Computed values

compound, symmetry, system, theory, lowest Γ-point phonon frequency excluding acoustic modes (imaginary reported as negative) [1/cm]
L10 AuCu, #123, +0.5% biaxial strain in the (001) plane, r²SCAN, 137.3
Ti2Ga, P63/mmc, -, LDA, 108.9
Y4Pd4AlBi, #83, -, MACE-MPA-0 (machine-learned potential), 56.00
Mg3As2, #224, +0.8% biaxial strain in the (001) plane, PET-OMat-S+D3(BJ) (machine-learned potential), -62.08